First-principles data

LDA gives a 2D form of WO₂Br₂ (#51) (1-layer slab) an ionization potential (IP) of 6.99 eV. LDA (VWN) predicts that a 2D form of ZrTe₂ (#164) (thickness of 4 layers) has a calculated energy gap of 0.00 eV. MACE-MPA-0 (machine-learned potential) predicts that YScTa₂O₈ (#1) has a shear sound speed (polycrystalline) of 3.230 km s⁻¹ and a Debye temperature Θ_D from the average sound velocity of 472.2 K. rVV10 gives TiVSi₄(010) surface (#38) (film thickness 6.9 Å) a work function Φ of 4.67 eV. HSE06+D3(BJ) predicts that a 2D form of CdI2-type MgI₂ (1-layer slab) has a calculated energy gap of 4.60 eV. PBEsol gives the point defect V_{Ru}[0] in Heusler NbRu₂Al (supercell of 32 atoms) an average DOS within approximately ±0.4 eV of the Fermi level of 0.324 states/eV per atom. PBEsol gives TiSnO₄(100) surface (#31) (film thickness 9.2 Å) an E_surf of 1.51 J m⁻². PBEsol gives RbYS2 (R-3m) a calculated smallest valence-to-conduction band gap at the same k-point of 2.881 eV.